Calculated properties

Formula; Symmetry; System; Method; Remark; Product of resistivity and electron mean free path along the c direction [10⁻¹⁶ Ω m²]
Mg4HfAg; No. 123; -; PBEsol; -; 15.38
La2PtCuGe2; No. 187; -; PBEsol; doubtful; 63.99
Ti3C2; P-3m1; -; PBEsol; -; 29.06
SrMgZnSi2; I-4m2; on the lattice of SrAgZnSi2; PBEsol; -; 31.93
ScTiZn; No. 129; -; r2SCAN; -; 50.84
Ti3Zn2Ga; No. 164; -; PBEsol; -; 13.61
YGaSi2; No. 123; on the lattice of YGaAl2; r2SCAN; -; 12.00
Zr2Cd; P63/mmc; on the lattice of Zr2In; PBEsol; -; 9.114
Ti4GaGe; P4/mmm; on the lattice of V4GaGe; PBEsol; -; 12.31
hcp scandium; -; -; PBEsol; -; 5.054
Mo3W2Al; No. 123; -; r2SCAN; -; 24.47
LaRu2GeSi; I4mm; -; r2SCAN; -; 10.32
PtRh; No. 123; -; PBEsol; -; 3.114
GaAlNAs; No. 156; at 3 GPa; r2SCAN; doubtful; 102.4
Ca2Mg3Al; No. 166; -; PBEsol; -; 11.20
Cu2As; P4/nmm; -; r2SCAN; -; 13.35
SrPdGe3; No. 107; -; r2SCAN; -; 21.06
LiAu2ZnAl; No. 156; -; r2SCAN; -; 8.564
CaZnGa3; No. 119; -; r2SCAN; -; 38.27
BaPdZnAs2; No. 119; -; r2SCAN; -; 29.21
Nb2Ge3; No. 139; on the lattice of W2Ge3; r2SCAN; -; 11.11
Ca2AuB; No. 160; -; PBEsol; doubtful; 31.17
YZn3Al2; No. 191; -; r2SCAN; -; 11.08
ZrTiAu; No. 107; on the lattice of ZrTiPd; r2SCAN; -; 24.23
TaTiSb; No. 129; -; PBEsol; -; 26.58
tantalum digermanide; No. 140; -; PBEsol; -; 9.848
Al2Ru; Pmmm; -; PBEsol; -; 43.97
Ti4LiAg; P4/mmm; -; r2SCAN; -; 17.97
Mg5In; No. 189; -; PBEsol; -; 9.247
W4Rh; No. 87; on the lattice of W4Ag; PBEsol; -; 7.314
CaZn3Ga; No. 107; on the lattice of SrZn3Ga; PBEsol; -; 11.00
Ti2InAlC; No. 123; -; r2SCAN; -; 12.53